DFT results

Calculations on an O atom (bonded to 2 In and 2 Zn at 2.01 to 2.18 Å) in amorphous 1:1:4 indium-gallium-zinc oxide (melt-quench model no. 2, without defects) with r2SCAN with semicore states (remark: such values missed their lab check; a learned potential made the glass) yield a ¹⁷O quadrupolar coupling constant C_Q of -2.86 MHz.